First-principles data

[r²SCAN+rVV10] monoclinic HfO2(-111) hydroxylated to 2.3 bridged and 2.3 terminal OH groups/nm², C atom (bonded to 3 H and Hf) of intact adsorbed HfCp2Me2, adsorbed at an areal density of 0.76/nm²: shortest C–H bond length = 1.09 Å, largest bond length d(C–H) = 1.10 Å, internuclear distance of the carbon-hafnium bond = 2.26 Å, vertical position with respect to the top non-H surface atom prior to adsorption = 1.3 Å